Calculated properties

r2SCAN predicts that GaSnAsO₆ in P-31c has an avg. Bader vol. (Ga) of 6.6 Å^3, an avg. Bader vol. (Sn) of 10.1 Å^3, an avg. Bader vol. (As) of 5.7 Å^3 and an avg. Bader vol. (O) of 11.5 Å^3.
r2SCAN gives Y8Sc in I4/mmm an average volume per atom of 32.8 Å^3/atom.
r2SCAN+U+rVV10 predicts that CuNiI₄ in C2 has an absolute value of the spin moment μS at the Ni site (SOC included) of 1.50 μ_B and a net spin magnetisation including spin-orbit coupling of 1.42 μB per formula unit.
r2SCAN shifted to the HSE06 gap gives Sr2Sn(OH)8 in P21/c a refractive index for 589 nm light polarised parallel to the b-axis of 1.65, an index of refraction at 589 nm for light polarized 28° from the c-axis of 1.65 and a refractive index at 589 nm in a direction 51° from the a axis of 1.66.
r2SCAN+rVV10 gives Tl₃BiNp₂S₆ in C2/m an absolute value of the spin moment μS at the Np site (SOC included) of 3.41 μ_B.
r2SCAN predicts that the 119Sn Mössbauer spectrum of Y2Cu2Sn3 in Cmcm has an average Mössbauer isomer shift (IS) referenced to CaSnO₃ or SnO₂ of 1.81 mm/s.
r2SCAN gives Fe2Ir6Zn in P42/mnm a density of states at the Fermi level with spin-orbit coupling of 0.80 per eV per atom and a cohesive energy with SOC of 5.52 eV/atom.
r2SCAN gives Y6RuO12 in R-3 a Ru local moment of 1.10 μ_B.